## Hf8N5 (P-4m2)
r2SCAN results
G: 92 GPa
elastic modulus (E): 242 GPa

## orthorhombic GdRu2B2 (#70)
r2SCAN results
G: 59 GPa
elastic modulus (E): 161 GPa